pristine Si(001)(2×1), band of the symmetric stretch of H bonded to Ge and Si (one mode per cell) at the reacting site after the step Ge2H6(g) → Ge2H5* + H* (at neighbouring atoms of two dimers in one row (bare Si and bare Si)), 2.4 nm² cell
functional: GGA-PBEsol
remark: not checked against measurements; the product may have lower forms; rough, from few k-points
infrared intensity (per cell, summed over both in-plane directions): 80 km/mol

α-cristobalite SiO2(101) with a single-silanol density of 4.9 nm⁻², band of the bend of CH bonded to two C and Ru (mixed with the C-C stretch of CH bonded to two C and Ru; the 4th highest in wavenumber of 5 such; 2 modes per cell) at the reacting site after the step O-H* + Ru(EtCp)(dmpd) → O-Ru(EtCp)* + Hdmpd (dmpd = 2,4-dimethylpentadienyl), 1.6 nm² cell
functional: rev-vdW-DF2
remark: not checked against measurements; the product may have lower forms
infrared intensity (per cell, field normal to the surface): 15 km/mol